First-principles data

DFT (PBEsol) run on Ba2LaRuO6 in R-3, +1.5% biaxial strain in the (0001) plane, other dimensions held (remark: not the ground state) finished: lowest zone-centre optic mode frequency (negative when imaginary) = 61.14 cm^-1
HISS run on α-Ti in P63/mmc, +1.2% biaxial strain in the (10-10) plane finished: lowest zone-centre optic mode frequency (negative when imaginary) = -69.75 cm^-1
PET-OMAD-S (machine-learned potential) run on wurtzite InP, +1.5% shear strain between [11-20] and [0001] finished: lowest zone-centre optic mode frequency (negative when imaginary) = 52.60 cm^-1
r2SCAN+rVV10 run on rucklidgeite (PbBi2Te4) finished: lowest zone-centre optic mode frequency (negative when imaginary) = 28.43 cm^-1
SevenNet-l3i5 (machine-learned potential) run on Rb4BeAs2 in R-3m finished: lowest zone-centre optic mode frequency (negative when imaginary) = 33.26 cm^-1
SOGGA11 run on Sr3PtO4 in I4/mmm, on the lattice of Ba3PtO4 finished: lowest zone-centre optic mode frequency (negative when imaginary) = -99.25 cm^-1
DFT (r2SCAN) run on MoIr5 in Cmmm, on the lattice of CrIr5 finished: lowest zone-centre optic mode frequency (negative when imaginary) = 113.5 cm^-1
DFT (PBEsol) run on ordered Mg0.5Hg0.5S in P-4m2 finished: lowest zone-centre optic mode frequency (negative when imaginary) = 51.38 cm^-1